First-principles data

| Compound | Symmetry | System | Method | Average volume per atom [Å³/atom] |
|---|---|---|---|---|
| CaCuOS | Pmmm | P = 4.5 GPa | GGA-PBE | 16 |
| indium gallium aluminum oxide InGa2AlO6 | R3 | - | PBE+D3(BJ) | 10 |
| SiGe | Pm | -3% uniaxial strain along [001] | GFN1-xTB (tight binding) | 23 |
| SiSn | P63mc | - | SevenNet-l3i5 (machine-learned potential) | 28 |